crystal, case, method, remark, result
amorphous In-Ga oxide (In:Ga = 2:1), "In atom (bonded to 5 O; to 6 O without the defect; 2.18 Å from the defect) at an O vacancy with one H 2.8 Å away (charge -1; as H on metal; the missing O was bonded to 2 In and 2 Ga; the metals nearest to the vacant site are In at 1.8 Å, Ga at 1.9 Å, In at 2.2 Å, Ga at 2.5 Å and Ga at 3.6 Å)", r2SCAN, "not checked against measurements; a learned potential made the glass; metals trap two of the electrons, and in HSE06 such forms are almost never as stable as charge +1; includes a lasting rearrangement of the glass; without the cell's charged background, about 0.2 eV higher per unit of positive charge; with the core hole its sign may differ", "initial-state chemical shift of the In 1s binding energy from its mean in the defect-free film -0.06 eV; initial-state contribution to the In 1s binding energy shift, referenced to the same atom with no defect present 0.10 eV"
amorphous phase of In-Ga-Zn-O with 1:3:6 cation stoichiometry, "In atom (neighbours O at 2.06, 2.08, 2.11, 2.12 and 2.23 Å; nearest metal Zn at 3.19 Å), defect-free quenched configuration #5", r2SCAN, not checked against measurements; a learned potential made the glass, initial-state chemical shift of the In 1s binding energy from its mean in the defect-free film -0.05 eV
amorphous In-Zn oxide (In:Zn = 1:3), "In atom (bonded to 5 O; 2.85 Å from the defect) at interstitial H (charge -1; as a hydroxyl; nearest metals Zn at 2.5 Å, Zn at 2.6 Å, Zn at 2.7 Å, Zn at 2.7 Å and Zn at 2.8 Å)", r2SCAN, "not checked against measurements; a learned potential made the glass; it may ionize in a larger cell; metals trap two of the electrons, and in HSE06 such forms are almost never as stable as charge +1; includes a lasting rearrangement of the glass; without the cell's charged background, about 0.2 eV higher per unit of positive charge; with the core hole its sign may differ", "initial-state chemical shift of the In 1s binding energy from its mean in the defect-free film -0.31 eV; initial-state contribution to the In 1s binding energy shift, referenced to the same atom with no defect present 0.02 eV"
amorphous phase of In-Ga-Zn-O with 10:1:1 cation stoichiometry, "In atom (bonded to 5 O; 3.45 Å from the defect) at an O vacancy (charge +2; the missing O was bonded to 2 In and 1 Ga; nearest metals Ga at 2.1 Å, In at 2.4 Å, In at 2.4 Å, Zn at 2.9 Å and In at 3.5 Å)", r2SCAN, "not checked against measurements; a learned potential made the glass; without the cell's charged background, about 0.2 eV higher per unit of positive charge; with the core hole its sign may differ", "initial-state chemical shift of the In 1s binding energy from its mean in the defect-free film -0.33 eV; initial-state contribution to the In 1s binding energy shift, referenced to the same atom with no defect present -0.10 eV"
a-InZnO (In:Zn = 5:1), "In atom (bonded to 6 O; to 5 O without the defect; 3.71 Å from the defect) at an O vacancy with one H 3.4 Å away (charge -1; as H on metal; the missing O was bonded to 3 In and 1 Zn; the metals nearest to the vacant site are In at 1.7 Å, In at 2.0 Å, In at 2.4 Å, In at 2.5 Å and Zn at 3.7 Å)", r2SCAN, "not checked against measurements; a learned potential made the glass; the structure isn't a minimum in HSE06; it may ionize in a larger cell; metals trap two of the electrons, and in HSE06 such forms are almost never as stable as charge +1; without the cell's charged background, about 0.2 eV higher per unit of positive charge; with the core hole its sign may differ", "initial-state chemical shift of the In 1s binding energy from its mean in the defect-free film -0.43 eV; initial-state contribution to the In 1s binding energy shift, referenced to the same atom with no defect present -0.20 eV"
amorphous phase of In-Ga-Zn-O with 3:2:1 cation stoichiometry, "In atom (neighbours O at 2.07, 2.10, 2.11, 2.11 and 2.26 Å; nearest metal Ga at 2.91 Å; 2.33 Å from the defect) at an O vacancy (charge +2; the missing O was bonded to 4 In; nearest metals In at 2.3 Å, In at 2.5 Å, In at 2.6 Å, In at 2.9 Å and In at 3.2 Å)", r2SCAN, "not checked against measurements; a learned potential made the glass; without the cell's charged background, about 0.2 eV higher per unit of positive charge; with the core hole its sign may differ", "initial-state chemical shift of the In 1s binding energy from its mean in the defect-free film 0.50 eV; initial-state contribution to the In 1s binding energy shift, referenced to the same atom with no defect present 0.92 eV"
amorphous In-Zn oxide (In:Zn = 1:1), "In atom (bonded to 5 O; 2.83 Å from the defect) at interstitial H (charge -1; as a hydroxyl; nearest metals In at 2.5 Å, In at 2.7 Å, In at 2.8 Å, In at 2.8 Å and In at 3.1 Å)", r2SCAN, "not checked against measurements; a learned potential made the glass; it may ionize in a larger cell; metals trap two of the electrons, and in HSE06 such forms are almost never as stable as charge +1; without the cell's charged background, about 0.2 eV higher per unit of positive charge; with the core hole its sign may differ", "initial-state chemical shift of the In 1s binding energy from its mean in the defect-free film -0.15 eV; initial-state contribution to the In 1s binding energy shift, referenced to the same atom with no defect present -0.01 eV"
a-InGaO (In:Ga = 3:1), "In atom (bonded to 5 O; 3.84 Å from the defect) at an O vacancy holding one H (charge +1; as H on metal; the missing O was bonded to 3 In and 1 Ga; nearest metals In at 2.0 Å, In at 2.4 Å, Ga at 2.5 Å, In at 2.6 Å and In at 2.8 Å)", r2SCAN, "not checked against measurements; a learned potential made the glass; includes a lasting rearrangement of the glass; without the cell's charged background, about 0.2 eV higher per unit of positive charge; with the core hole its sign may differ", "initial-state chemical shift of the In 1s binding energy from its mean in the defect-free film 0.12 eV; initial-state contribution to the In 1s binding energy shift, referenced to the same atom with no defect present -0.27 eV"
amorphous phase of In-Ga-Zn-O with 2:3:1 cation stoichiometry, "In atom (neighbours O at 2.14, 2.16, 2.19, 2.24, 2.29 and 2.56 Å; nearest metal Ga at 2.91 Å), defect-free quenched configuration #5", r2SCAN, not checked against measurements; a learned potential made the glass, initial-state chemical shift of the In 1s binding energy from its mean in the defect-free film 0.14 eV
a-InZnO (In:Zn = 2:1), "In atom (bonded to 6 O; to 5 O without the defect; 3.50 Å from the defect) at an O vacancy holding two H (charge +2; as one H on metal and a hydroxyl; the missing O was bonded to 4 In; nearest metals In at 1.9 Å, In at 2.0 Å, In at 2.4 Å, In at 2.6 Å and In at 3.3 Å)", r2SCAN, "not checked against measurements; a learned potential made the glass; includes a lasting rearrangement of the glass; without the cell's charged background, about 0.2 eV higher per unit of positive charge; with the core hole its sign may differ", "initial-state chemical shift of the In 1s binding energy from its mean in the defect-free film 0.28 eV; initial-state contribution to the In 1s binding energy shift, referenced to the same atom with no defect present 0.07 eV"
amorphous In-Ga oxide (In:Ga = 1:2), "In atom (bonded to 5 O; 2.89 Å from the defect) at interstitial H (charge -1; as a hydroxyl; nearest metals Ga at 2.4 Å, Ga at 2.5 Å, Ga at 2.8 Å, In at 2.9 Å and In at 3.2 Å)", r2SCAN, "not checked against measurements; a learned potential made the glass; metals trap two of the electrons, and in HSE06 such forms are almost never as stable as charge +1; includes a lasting rearrangement of the glass; without the cell's charged background, about 0.2 eV higher per unit of positive charge; with the core hole its sign may differ", "initial-state chemical shift of the In 1s binding energy from its mean in the defect-free film -0.14 eV; initial-state contribution to the In 1s binding energy shift, referenced to the same atom with no defect present 0.03 eV"
a-InZnO (In:Zn = 1:2), "In atom (bonded to 5 O; 2.75 Å from the defect) at an O vacancy (charge +2; the missing O was bonded to 1 In and 3 Zn; nearest metals Zn at 2.5 Å, In at 2.8 Å, Zn at 2.9 Å, Zn at 3.0 Å and Zn at 3.1 Å)", r2SCAN, "not checked against measurements; a learned potential made the glass; without the cell's charged background, about 0.2 eV higher per unit of positive charge; with the core hole its sign may differ", "initial-state chemical shift of the In 1s binding energy from its mean in the defect-free film 0.27 eV; initial-state contribution to the In 1s binding energy shift, referenced to the same atom with no defect present 0.34 eV"